Calculated properties

DFT-r2SCAN run on double perovskite Ca2FeOsO6 (space group #14), F_i^0, 40-atom cell, from the pure elements (remark: doubtful: the cells may be in different spin or electronic states, so their differences needn't come from the stated change) finished: formation energy E_f = -1.07 eV
DFT-r2SCAN run on rhombohedral InGa6N7 (space group #146), V_Ga^0 (site 2 of 2), 28-atom cell, from the pure elements finished: formation energy E_f = 7.30 eV